Formula & Space group & Case & Theory & Remark & Result \\
\hline
cubic MnAl (manganese aluminum) & Pm$\bar{3}$m & -0.75% uniaxial strain along [111] & TM & - & net magnetic moment 0.9 μB per atom \\
orthorhombic In$_5$AlP$_4$Sb$_2$ & Pmm2 & - & PET-OMat-S (machine-learned potential) & - & elastic Debye temperature 262.5 K \\
α-sodium monouranate & - & +4.5% shear strain between [100] and [010] & PET-OMat-S (machine-learned potential) & - & energy relative to the unstrained cell 2.406 meV/atom; shear stress 1.203 GPa \\
cubic CaInCl$_6$ & Fm$\bar{3}$m & - & PET-MAD-S 1.6 (machine-learned potential) & - & shear modulus (Hill average) 12.06 GPa; Young's modulus (Hill average) 31.48 GPa; elastic constant C11 70.54 GPa; elastic constant C12 5.07 GPa; elastic constant C44 5.23 GPa; Poisson's ratio (Hill average) 0.305 \\
3R-Lu$_2$CCl$_2$ & - & -2% uniaxial strain along [1-100] & r2SCAN meta-GGA & - & theoretical smallest direct gap 1.228 eV \\
Nb6FeSb2 & P-62m & - & HISS & - & lowest optical phonon at the zone centre (negative if imaginary) 76.49 cm⁻¹ \\
cubic Ba$_2$SrUO$_6$ & Fm$\bar{3}$m & - & r2SCAN0 & - & theoretical band gap 5.3 eV \\
orthorhombic Zn$_2$CuGaSe$_4$ & Pmm2 & - & WC & doubtful: it includes the strain energy of another functional's geometry & energy relative to the I-42m order 35.13 meV/atom \\
rhombohedral BaCdZn$_2$ & R3m & - & OFR2 & - & density of states within about 0.2 eV of the Fermi level 0.747 states/eV per atom; mean Fermi velocity 4.178 10⁵ m/s \\
cubic RuPtP & F$\bar{4}$3m & - & DFT-LDA & - & density of states within about 0.2 eV of the Fermi level 0.332 states/eV per atom; mean Fermi velocity 8.668 10⁵ m/s \\
tetragonal Ir$_2$Mo$_2$Si$_3$Ge & P4mm & - & r2SCAN meta-GGA & doubtful: a label or description may not fit the structure that was computed & mean distance from the Ir site to its first shell of neighbours 2.737 Å \\
rhombohedral InCu$_2$Sn$_4$ & R$\bar{3}$m & - & DFT (PBEsol) & - & formation energy 0.0 eV per atom \\